Simulation summary

1. CsAuSe<sub>3</sub> [No. 15]: r2SCAN+rVV10 principal EFG component V<sub>zz</sub> at the Au site -47.2 ×10²¹ V/m², η<sub>Q</sub>(Au) 0.05
2. GdAuAs<sub>2</sub> [No. 62]: DFT (r2SCAN) principal EFG component V<sub>zz</sub> at the Au site 12.2 ×10²¹ V/m², η<sub>Q</sub>(Au) 0.17
3. Mg<sub>2</sub>IrGa [No. 194]: DFT (r2SCAN) principal EFG component V<sub>zz</sub> at the Ir site -3.56 ×10²¹ V/m², η<sub>Q</sub>(Ir) 0.00
4. BaAu<sub>2</sub>As<sub>4</sub> [No. 70]: r2SCAN+rVV10 principal EFG component V<sub>zz</sub> at the Au site -63.2 ×10²¹ V/m², η<sub>Q</sub>(Au) 0.04